Computed values

Crystal, Symmetry, Case, Theory, Remark, Result
In2GaAs3 (100), "I-4m2, No. 119", film thickness 8.4 Å, HSE03, -, theoretical energy gap 1.4 eV
η-Hf3N2 (11-20), "R-3m, No. 166", film thickness 9.7 Å, PBE, -, average nearest-neighbor distance 2.177 Å; z_max − z_min of the slab's atomic positions 8.011 Å; shortest interatomic distance 2.048 Å
B1 CsCl (110), -, film thickness 12.2 Å, PBEsol, -, electron affinity (EA) 1.2 eV
Ta2NbGe6, C222, "(001) surface, 20.3 Å film", vdW-DF-cx, doubtful: it includes the strain energy of another functional's geometry, E_surf 2.1 J/m^2